Task: estimate the r2SCAN+rVV10 result for tetragonal HfO2 in P42/nmc with Mg at 3.12% of the cation sites, compensating O vacancies at 1.56% and non-compensating O vacancies at 1.56% of the O sites (cell and ions relaxed to zero stress, single Hf31MgO62 SQS cell) (remark: the tetragonal cell is distorted, and is tetragonal only on average; the cell is held, and may deform if free).
Answer: effective IR-active phonon frequency 181 cm^-1